monoclinic La6NiPt2 (No. 14)
functional: r2SCAN meta-GGA
V_zz at the Pt nucleus: -20.1 ×10²¹ V/m²
EFG asymmetry parameter η at the Pt site: 0.74

orthorhombic Au5Pt (No. 65)
functional: r2SCAN meta-GGA
V_zz at the Pt nucleus: -4.07 ×10²¹ V/m²
EFG asymmetry parameter η at the Pt site: 0.26